{"compound": "CoPdB2", "space_group": "#14", "system": "2/2 superlattice", "method": "PBEsol", "elastic-constant Debye temperature T_D [K]": 508.9}
{"compound": "Nb2S3", "space_group": "#11", "method": "PET-MAD-S 1.6 (machine-learned potential)", "elastic-constant Debye temperature T_D [K]": 356.7}
{"compound": "LaBr2I", "space_group": "#11", "method": "PBEsol", "elastic-constant Debye temperature T_D [K]": 174.2}
{"compound": "Cu2SnSTe2", "space_group": "#44", "method": "PET-OMat-S (machine-learned potential)", "elastic-constant Debye temperature T_D [K]": 208.2}
{"compound": "Mg2TiVIr2Zn2", "space_group": "#31", "system": "2/2 superlattice", "method": "LDA", "elastic-constant Debye temperature T_D [K]": 318.1}
{"compound": "Y2Ni2Au", "space_group": "Cmmm", "method": "PET-OMat-S (machine-learned potential)", "elastic-constant Debye temperature T_D [K]": 242.9}
{"compound": "CsAg2IBrCl", "space_group": "#38", "system": "1/1 superlattice", "method": "SevenNet-l3i5 (machine-learned potential)", "elastic-constant Debye temperature T_D [K]": 92.50}
{"compound": "TaTiSi4", "space_group": "#13", "system": "2/2 superlattice", "method": "r2SCAN", "elastic-constant Debye temperature T_D [K]": 603.1}